DFT results

crystal; symmetry; case; theory; remark; result
gas-phase elimination of atomic fluorine from HfF3(NH2)⁺ yielding HfF2(NH2)⁺; -; -; ωB97M-V//ωB97X-D3(BJ); not checked against measurements; E_diss at 0 K 4.10 eV
neutral complex [Co(CH2N5)(OH)(H2O)3] in water; -; "trigonal bipyramidal, quartet, ligand bound by 1 ring N; ligand, in any protonation state: 5-aminotetrazolate"; ωB97M-V/SMD//B3LYP-D4 with no outer waters; -; "Wiberg index of the bond between cobalt and the ligand's endocyclic nitrogen 0.25; Co–OH Wiberg bond index 0.40; lowest Co–OH2 Wiberg bond index 0.11; max Wiberg BO for Co–aqua bonds 0.17"
S incorporated at one Si lattice site in the surface plane of NiSi(111) with mixed Ni–Si termination; -; axes b < a < c; rev-vdW-DF2; -; "Δz of S from the topmost clean-surface atoms (positive outward) 0.12 Å; Δr(S) relative to the lattice site 0.19 Å; S–Ni nearest-neighbour distance 2.24 Å; S–Si nearest-neighbour distance 2.68 Å; S Bader charge -0.52 e; largest atomic displacement in the host lattice 0.13 Å"
CHCCHCCH(ads) → CHCCH(ads) + CHC(ads) on PtSi(011) with Si termination, axes b < a < c; -; -; optB88-vdW//rev-vdW-DF2; "the same calculation in rev-vdW-DF2 missed its lab check; a much lower path may exist"; forward barrier E_a,fwd, referenced to the adsorbed reactant 2.24 eV
Br/Ge(100)-(2×1) with Br-Ge-Ge-Br dimers; -; etch step (*Ge)2(*GeBr)GeBr + Br2(g) → (*Ge)2GeBr2 + *GeBr2 (Br2 breaking the Ge-Ge dimer bond), 1.28 nm² cell; RPBE//r²SCAN+rVV10; "r2SCAN+rVV10 missed its lab check on barriers; a lower path may exist"; "activation energy from the adsorbed state 1.12 eV; saddle-point energy relative to the separated-reactant asymptote 1.24 eV; reverse activation energy 0.14 eV; effective activation energy E_a,eff (greatest rise from any state to any later state) 1.66 eV"
amorphous Al2O3 with 7.2 F atoms/nm²; -; "surface Al atom (bonded to 4 O and F, and to F of the adsorbate; 1.8 Å below the adsorbate-free surface's top heavy atom) beside intact adsorbed NF3, coverage 0.90 per nm²"; r²SCAN+rVV10; "one small patch, and a learned potential made the glass; the surface is metastable, as it has a lower form; partly dissociated, with a bond stretched by over 18%; at best metastable, as a reacted form is lower"; "minimum Al–O bond length 1.83 Å; d_max(Al–O) 2.05 Å; d_Al-F 1.83 Å; substrate–adsorbate bond distance d(Al–F) 1.93 Å"
non-crystalline InGaZnO4; -; O atom (bonded to 3 In and 1 Ga at 2.07 to 2.27 Å), defect-free, quenched sample 8; r²SCAN with semicore states; "such values missed their lab check; a learned potential made the glass"; ¹⁷O quadrupole coupling C_Q (eQV_zz/h) -2.27 MHz
complex of NbHF4 with Al(CH3)2F formed when NbF5 and AlH(CH3)2 exchange ligands in the gas phase; -; singlet; ωB97X-D3(BJ); -; "r(Nb–F) of the scissile bond 2.10 Å; Nb-F MBO (bond broken on reaction) 0.39; r(Al–H) of the scissile bond 3.98 Å; Al-H MBO (bond broken on reaction) 0.00; Nb–H distance (bond formed in the reaction) 1.72 Å; bond order (Mayer) of the Nb–H bond formed on going from reactants to products 0.98"
unsupported 5-cation-layer Hf0.5Zr0.5O2 (111) slab cleaved from the monoclinic P21/c phase; -; Hf and Zr in alternate planes, with 4 × (O added as a peroxide) on each face per 49 Å² cell; one-shot HSE06 on r²SCAN+rVV10 orbitals and geometries; "not checked against measurements; the k-mesh can miss a band edge"; "ionisation energy on the higher-vacuum-level side 8.12 eV; surface ionization potential on the side where the vacuum level lies lower 7.98 eV; electron affinity referenced to the higher of the slab's two vacuum levels 3.61 eV; lower-vacuum-level-side electron affinity 3.47 eV; computed E_gap (counting any surface states) 4.51 eV"
zinc-blende SiGe; F-43m, no. 216; Vac_Si-P_Ge, an ordered alloy, charge -2, spin 1/2, about Cs symmetry, nucleus: Ge with 3 Si at 2.42 to 2.47 Å, with the most spin, mean of 2 alike; r²SCAN on HSE06 geometries; the isotropic part lacks core polarization; "isotropic component of the germanium-73 hyperfine tensor -199 MHz; ⁷³Ge anisotropic hf coupling A_aniso (A∥ = A_iso + 2A_aniso) -7.85 MHz"
CH3CH2CH3(ads) → CH3CH2CH2(ads) + H(ads) on NiAl(110) with mixed Al/Ni termination; -; -; harmonic transition-state theory on RPBE//rev-vdW-DF2; -; "log10 of the reverse rate constant in s⁻¹ at 300 °C, per site at unit coverages 7.4; reactive sticking coefficient at 300 °C (log10) -18.3"
bare TiN(100) slab; -; "reaction [C4H12NSi]* + Hf(NMe2)4 → NMe2* + [C4H12NSi]Hf(NMe2)3* (Hf(NMe2)4 = tetrakis(dimethylamido)hafnium) at a full inhibitor layer of bis(dimethylamino)dimethylsilane (bound by SiMe2(NMe2)2 → SiC4H12N* + C2H6N*; 1.1 per nm²), 1.78 nm² cell, gas at 10 Pa"; transition-state theory on rev-vdW-DF2//r²SCAN+rVV10; "not checked against measurements; a higher saddle may lie on the way; an unconfirmed saddle; other bonds change too; with estimated vibrations"; "Arrhenius activation energy for reaction from the adsorbed state (250 °C) 2.58 eV; log10 k_fwd (k_fwd in s⁻¹, adsorbed reactant) at 250 °C -17.1; log10 of the backward rate constant (s⁻¹) at 250 °C 3.9; log₁₀ of the forward reaction rate per surface site (s⁻¹) at 250 °C, back reaction ignored -26.6"
a-SiO2 surface at a coverage of 4.1 OH/nm²; -; "band of the bend of OH bonded to Si (mixed with the antisymmetric Si-O stretch of OH bonded to Si; the 3rd highest in wavenumber of 4 such; one mode per cell) at the reacting site before the step O-H* + HfCl4 → O-HfCl3* + HCl, 1.5 nm² cell"; DFT (PBEsol); "not checked against measurements; one small patch, and a learned potential made the glass"; out-of-plane IR intensity per cell 31 km/mol
Ti at the coincidence interface of Ru(0001) with Al-terminated α-Al2O3(0001); -; one solute atom per 0.76 nm², matched at 3:1 surface cells, rotated by 30°, Al2O3 strained by -1.6% and -1.6%; r2SCAN meta-GGA; "this method missed its lab check; an idealized interface, with no sites tried inside the Al2O3; the cell's two interfaces act on each other across the thin layer"; "Rice-Wang change in work of separation per solute atom, solute on the Ru fracture surface (negative if embrittling) 0.17 eV; segregation-induced change in ideal work of fracture per unit area, solute ending up on the Ru fracture surface 0.04 J/m^2"
tungsten disilicide; I4/mmm, no. 139; nickel diffusing by the vacancy mechanism, on W's site, paired with a vacancy of W; r2SCAN meta-GGA; -; "nickel Bader net charge in the minimum-energy state -0.21 e; Ni magnetic moment in the lowest-energy configuration 0.0 Bohr magnetons; relaxation volume Ω_rel of the lowest-energy state -4.8 Å³; d_min(Ni-Si) in the lowest-energy configuration 2.39 Å; d_min(Ni-W) in the lowest-energy configuration 3.03 Å"
monoclinic (P21/c) Hf0.5Zr0.5O2 with Al on 6.25% of the cation sites, Y on 6.25% of the cation sites and compensating vacancies on 3.12% of the O sites; -; stress-free, one quasi-random Hf14Zr14Al2Y2O62 cell; DFT (PBEsol); not checked against measurements; mean optical dielectric constant 4.91
He + La system (two neutral atoms in free space); -; lowest electronic state found, spin-unrestricted; scalar-relativistic r²SCAN; -; 2M_S at R = 3.25 Å 3
hydroxylated anatase-phase TiO2(001), 4.7 terminal OH per nm², after adsorbing 0.8 HF per nm²; -; 1.28 nm² cell; r²SCAN+rVV10; a rebuilt layer, which a real surface needn't reach; "initial-state mean Bader charge of the surface titanium atoms that go on to bond 1 added F 2.32 e; mean Bader charge of surface Ti bonded to 1 added F, after modification 2.34 e; initial mean bond distance to back-bonded O neighbours, intact bonds, for surface Ti that takes up 1 added F 1.958 Å; mean bond distance from surface Ti carrying 1 added F to its back-bonded O neighbours, intact bonds, after modification 1.966 Å"
amorphous In-Ga-Zn oxide (In:Ga:Zn = 2:3:1); -; "O atom (bonded to 3 In and 1 Zn; 3.65 Å from the defect) at an O vacancy holding two H (charge +2; as one H on metal and a hydroxyl; the missing O was bonded to 2 In, 1 Ga and 1 Zn; nearest metals Ga at 1.8 Å, In at 2.2 Å, Zn at 2.5 Å, In at 2.5 Å and In at 3.6 Å)"; r2SCAN meta-GGA; "such values missed their lab check; a learned potential made the glass"; "¹⁷O quadrupole coupling C_Q (eQV_zz/h) -2.22 MHz; electric-field-gradient (EFG) asymmetry η 0.08"
amorphous Ga-Zn oxide (Ga:Zn = 5:1); -; "14 O atoms (those within 4 Å of the defect) at an O vacancy holding one H (charge -1; as H on metal; the missing O was bonded to 3 Ga; nearest metals Ga at 1.5 Å, Ga at 1.7 Å, Ga at 1.9 Å, Ga at 3.3 Å and Ga at 3.5 Å)"; r2SCAN meta-GGA; "not checked against measurements; a learned potential made the glass; metals trap two of the electrons, and in HSE06 such forms are almost never as stable as charge +1; without the cell's charged background, about 0.2 eV higher per unit of positive charge"; initial-state ⟨E_B(defect) − E_B(no defect)⟩ for the O 1s level of the same atoms -0.21 eV
hydroxylated (0001) face of hexagonal La2O3 at an areal OH density of 10.0 nm⁻²; -; HfCl4 adsorbed, 1.20 nm² cell, gas at 10 Pa; transition-state theory on ωB97M-V//r²SCAN+rVV10; "not checked against measurements; includes a rearrangement of the surface; the slab has a lower form; the surface has many forms, and lower ones may exist"; log10 of the equilibrium fractional coverage of the molecular (non-dissociated) precursor state at 250 °C, ignoring its reactions 0.0
gaseous SeH(OMe); -; name: hydrido(methoxo)selenium; ωB97M-V without VV10//ωB97X-D3(BJ); -; permanent dipole moment 1.43 D
B32 LiZn; -; (001) top surface, current in that plane and perpendicular to [110], single crystal with fully diffuse surfaces; r²SCAN + a Boltzmann size-effect model; "not checked against measurements; its bulk resistivity comes from a calculation that missed its lab check"; "thin-film resistivity at 295 K and 5 nm thickness 15.8 uOhm cm; thin-film resistivity at 295 K and 10 nm thickness 11.7 uOhm cm; thin-film resistivity at 295 K and 20 nm thickness 9.40 uOhm cm"
titanium disilicide; Fddd, no. 70; Pt_Si center, rich limits set by the pure elements or spontaneous vacancies, ignoring other compounds; r2SCAN meta-GGA; not checked against measurements; "solution energy of Pt under Ti-rich conditions, relative to bulk Pt -0.12 eV; solution energy of Pt under Si-rich conditions, relative to bulk Pt 0.68 eV"